Simulation summary

Compound, Space group, Theory, Result
MgCdSn, P6₃mc, r2SCAN, formation energy -0.03 eV atom⁻¹
Eu₂Zn₂Sb₂O, P-4m2, PBE, magnetic moment per atom 2.00 Bohr magnetons per atom
TiNb4, I4/m, r2SCAN, largest atom-resolved magnetic moment 0.61 Bohr magnetons; magnetization 0.16 T; abs((N_↑ − N_↓)/(N_↑ + N_↓)) at EF 0.0 %; energy of the lowest non-ferromagnetic order relative to the ferromagnetic state 13 meV per magnetic atom
Ba₂NiIrO₆, P6₃mc, r2SCAN, formation energy -1.93 eV atom⁻¹
Rb₂Te₅, C2/m, HSE06, computed band gap 0.94 eV
CsInSn2Te6, P1, r2SCAN+rVV10, formation energy -0.48 eV atom⁻¹
Ba₃CrN₃, P6₃/m, r2SCAN, average volume per atom 23.4 A^3/atom
BaMgGe, P4/nmm, PBE, incompressibility 32 GPa
CsBaLuTe₃, Cmcm, PBE, magnetic moment per atom 0.00 Bohr magnetons per atom
LiCo₃O₅, Cmcm, r2SCAN+U, average volume per atom 9.5 A^3/atom
Be₉Al₂P₈, P-4, r2SCAN, mass density 2.28 g/cm^3; E_hull (compound itself excluded from the hull) 30 meV per atom; cohesive energy 3.99 eV atom⁻¹
Ti₃RhIr₂Bi₃, Imm2, HSE06, computed band gap 1.54 eV